The bound B–vacancy pair, with the vacancy on the N site, in ditantalum nitride (P-31m) (most stable of the nonequivalent N vacancy sites, B neighboring 6 Ta) was studied in DFT-r2SCAN, where its shortest B-Ta distance equals 2.19 Å and its distance of B from the nearest ideal N site (a vacated one) equals 0.00 Å.